{"compound": "hydroxyl-covered (0001) face of alpha-Al2O3 with 15.3 bridged OH groups/nm²", "system": "band of the Al-O stretch of OH bonded to two Al (mixed with the bend of OH bonded to two Al; 2 modes per cell) at the reacting site after the step O-H* + O-MoF5* → (O)2MoF4* + HF (earlier: MoF6 binds at O-H and loses F as HF), cell area 1.4 nm²", "method": "DFT-PBEsol", "remark": "not checked against measurements; the product may have lower forms; less sure, as it couples to atoms that were held; rough, from few k-points", "infrared band strength per cell, summed over the two in-plane axes [km/mol]": 210}
{"compound": "β-Si3N4(0001) with 6.0 NH2 and 6.0 NH per nm²", "system": "band of the antisymmetric N-H stretch of hydrogen-bonded NH2 bonded to Si (one mode per cell) at the reacting site before the step N-MoCl4* + NH3 → N-MoCl3(NH2)* + HCl (earlier: MoCl5 binds at N-H and loses Cl as HCl; one surface proton had also moved), 1.5 nm² cell", "method": "DFT-PBEsol", "remark": "not checked against measurements", "infrared band strength per cell for out-of-plane polarisation [km/mol]": 39}
{"compound": "hydroxylated rutile SnO2(110), with 4.7 terminal OH and 4.7 bridging OH per nm²", "system": "band of the bend of OH bonded to two Sn (the lower in wavenumber of 2 such; 6 modes per cell), 1.3 nm² cell", "method": "rev-vdW-DF2", "remark": "not checked against measurements", "infrared band strength per cell for out-of-plane polarisation [km/mol]": 100}
{"compound": "AlN(10-10) surface with each top-layer Al capped by one NH2 and each top-layer N by one H", "system": "band of the antisymmetric N-H stretch of weakly hydrogen-bonded NH2 bonded to Al (6 modes per cell) at the reacting site before the step N-H* + HfCl4 → N-HfCl3* + HCl, cell area 0.9 nm²", "method": "DFT-PBEsol", "remark": "not checked against measurements", "infrared band strength per cell for out-of-plane polarisation [km/mol]": 4.5}
{"compound": "Si(001)-2×1 surface without adsorbates", "system": "band of the antisymmetric Si-Cl stretch of Cl bonded to Si (one mode per cell) at the reacting site after the step SiH2Cl2(g) → SiHCl2* + H* (at the two atoms of one dimer (bare Si and bare Si)), cell area 2.4 nm²", "method": "r2SCAN+rVV10", "remark": "not checked against measurements; this method's intensities are noisy on Si and Ge, and weak ones by twofold or more; the product may have lower forms", "infrared band strength per cell for out-of-plane polarisation [km/mol]": 0.1}
{"compound": "Si0.5Ge0.5(100)-(2×1) with the single dangling bond of every dimer atom passivated by H", "system": "band of the Si-H stretch of SiH bonded to three Ge (one mode per cell) at the reacting site before the step Si-H* + SiMe3(NMe2) → Si-SiMe3* + HNMe2, cell area 1.2 nm²", "method": "rev-vdW-DF2", "remark": "not checked against measurements; one random arrangement of the alloy", "infrared band strength per cell for out-of-plane polarisation [km/mol]": 17}
{"compound": "Ge(100)-(2×1)-H phase with all dimers doubly occupied as H–Ge–Ge–H", "system": "band of the bend of GeH bonded to three Ge (10 modes per cell) at the reacting site before the step Ge-H* + Hf(NEtMe)4 → Ge-Hf(NEtMe)3* + HNEtMe, cell area 1.3 nm²", "method": "r2SCAN+rVV10", "remark": "not checked against measurements; this method's intensities are noisy on Si and Ge, and weak ones by twofold or more", "infrared band strength per cell for out-of-plane polarisation [km/mol]": 2.8}
{"compound": "α-cristobalite SiO2(101) with 4.9 single silanols per nm²", "system": "band of the O-H stretch of OH bonded to Si (3 modes per cell) at the reacting site before the step O-H* + SiMe3Cl → O-SiMe2Cl* + CH4, 1.6 nm² cell", "method": "rev-vdW-DF2", "remark": "not checked against measurements", "infrared band strength per cell for out-of-plane polarisation [km/mol]": 8.3}